crystal  space group  method  mass density [g/cm3]  energy above the convex hull of competing phases [meV atom⁻¹]  cohesive energy [eV per atom]  D(EF) [per eV per atom]
Mn2TaSe6 (manganese tantalum selenide)  C2/m  DFT-r2SCAN  6.41  83  3.97  0.37
Sc3ZrB8 (scandium zirconium boride)  P6/mmm  DFT-r2SCAN  4.28  4  6.55  0.24